Computed values

At the HSE12s level, monoclinic C6H18I2N2Pd [C2/m] shows a calculated smallest direct gap of 3.025 eV.